Within PBEsol ΔSCF on r2SCAN+rVV10 geometries, a Cl atom (bonded to Al) of intact adsorbed AlCl3 on bare amorphous Al2O3 (coverage 0.90 per nm²) (remark: its lab check passed, but had no case like this; one small patch, and a learned potential made the glass; partly dissociated, with a bond stretched by over 18%; a bond of the surface opens) is found to have an E_B(Cl 2p3/2) (adsorbate-free surface E_vac = 0, calibrated to one experimental line) of 204.91 eV.
Within PBEsol ΔSCF on r2SCAN+rVV10 geometries, a Cl atom (bonded to Ta; Cl-Ta 2.31 Å; one of 3 alike) of intact adsorbed TaCl5 on bare Si0.5Ge0.5(100), with buckled dimers (p(2×2)) (coverage 0.82 per nm²) (remark: its lab check passed, but had no case like this; one random arrangement of the alloy; partly dissociated, with a bond stretched by over 18%; less sure, as electrons probably drifted into a level that the hole pulls down) is found to have an E_B(Cl 2p3/2) (adsorbate-free surface E_vac = 0, calibrated to one experimental line) of 204.01 eV.
A Cl atom (bonded to Si, and to Hf of the surface) of intact adsorbed SiCl2 on OH-terminated m-HfO2(-111) (terminal OH: 2.3 nm⁻², bridging OH: 2.3 nm⁻²) (coverage 0.76 per nm²) was studied in PBEsol ΔSCF on r2SCAN+rVV10 geometries (remark: its lab check passed, but had no case like this; at best metastable, as a reacted form is lower), where its E_B(Cl 2p3/2) (adsorbate-free surface E_vac = 0, calibrated to one experimental line) equals 203.59 eV.
Within RPBE ΔSCF on r2SCAN+rVV10 geometries, a Cl atom (bonded to Ga; one of 2 alike) of intact adsorbed GaCl3 on Ir(111) surface with a 1/4 ML (2×2) oxygen overlayer in fcc hollow sites (coverage 0.98 per nm²) (remark: its lab check passed, but had no case like this; at best metastable, as a reacted form is lower) is found to have a Cl 2p3/2 BE (vs. E_F, one-point calibration to experiment) of 198.52 eV.
A Cl atom (in Cl3Si; bonded to Si, and to Zn of the surface) of reacted SiCl4 (split into Cl3Si (on S and Zn) and Cl (on Zn)) on bare zinc-blende ZnS(110) (coverage 0.82 per nm²) was studied in PBEsol ΔSCF on r2SCAN+rVV10 geometries (remark: its lab check passed, but had no case like this; other products may be lower), where its E_B(Cl 2p3/2) (adsorbate-free surface E_vac = 0, calibrated to one experimental line) equals 205.17 eV.
A Cl atom (bonded to Mo, and to Ga of the surface; one of 2 alike) of intact adsorbed MoO2Cl2 on beta-Ga2O3 (010) (clean surface) (coverage 0.73 per nm²) was studied in r2SCAN ΔSCF on r2SCAN+rVV10 geometries (remark: its lab check passed, but had no case like this; the surface is metastable, as it has a lower form; at best metastable, as a reacted form is lower), where its E_B(Cl 2p3/2) (adsorbate-free surface E_vac = 0, calibrated to one experimental line) equals 204.62 eV.
Within HSE06 ΔSCF on r2SCAN+rVV10 geometries, a Cl atom (in Cl3W; bonded to W) of reacted WCl5 (split into Cl3W (on Si) and 2 × Cl (on Si)) on adsorbate-free Si(100) with buckled Si-Si dimers in a p(2×2) arrangement (coverage 0.85 per nm²) (remark: its lab check passed, but had no case like this; other products may be lower; less sure, as electrons probably drifted into a level that the hole pulls down) is found to have an E_B(Cl 2p3/2) (adsorbate-free surface E_vac = 0, calibrated to one experimental line) of 203.91 eV.
A Cl atom (in CH3AlCl; bonded to Al) of reacted AlMe2Cl (split into CH3AlCl2 (with Cl from the slab, on Cl) and CH3 (on Si)) on chlorine-terminated (101) surface of α-cristobalite SiO2 with 4.9 Cl atoms/nm² (coverage 0.61 per nm²) was studied in HSE06 ΔSCF on r2SCAN+rVV10 geometries (remark: its lab check passed, but had no case like this; other products may be lower), where its E_B(Cl 2p3/2) (adsorbate-free surface E_vac = 0, calibrated to one experimental line) equals 204.67 eV.
A Cl atom (bonded to 3 Mo of the surface) of reacted WCl5 (split into Cl4W (on Mo and O) and Cl (on Mo)) on Mo(110) surface with a 1/2 ML (2×1) oxygen overlayer in threefold sites (coverage 0.89 per nm²) was studied in PBEsol ΔSCF on r2SCAN+rVV10 geometries (remark: its lab check passed, but had no case like this; other products may be lower), where its Cl 2p3/2 BE (vs. E_F, one-point calibration to experiment) equals 199.00 eV.
Within PBEsol ΔSCF on r2SCAN+rVV10 geometries, a Cl atom (in ClH2Si; bonded to Si, and to Zr of the surface) of the adsorbed product of the step O-H* + SiH2Cl2 → O-SiH2Cl* + HCl on hydroxylated monoclinic ZrO2(-111), with 4.5 bridging OH per nm² (coverage 0.75 per nm²) (remark: its lab check passed, but had no case like this; the product may have lower forms) is found to have an E_B(Cl 2p3/2) (adsorbate-free surface E_vac = 0, calibrated to one experimental line) of 203.40 eV.
Within r2SCAN ΔSCF on r2SCAN+rVV10 geometries, a Cl atom (bonded to Mo; one of 2 alike) of intact adsorbed MoOCl4 on clean anatase TiO2(101) surface (coverage 0.86 per nm²) (remark: its lab check passed, but had no case like this; partly dissociated, with a bond stretched by over 18%; at best metastable, as a reacted form is lower; less sure, as electrons probably drifted into a level that the hole pulls down) is found to have an E_B(Cl 2p3/2) (adsorbate-free surface E_vac = 0, calibrated to one experimental line) of 203.96 eV.
Within r2SCAN ΔSCF on r2SCAN+rVV10 geometries, a Cl atom (in Cl4Ta; bonded to Ta, and to In of the surface; Cl-Ta 2.85 Å, Cl-surface In 2.52 Å) of reacted TaCl5 (split into Cl4Ta (on In and O) and Cl (on In)) on bare bixbyite In2O3(111) (coverage 0.56 per nm²) (remark: its lab check passed, but had no case like this; other products may be lower) is found to have an E_B(Cl 2p3/2) (adsorbate-free surface E_vac = 0, calibrated to one experimental line) of 203.44 eV.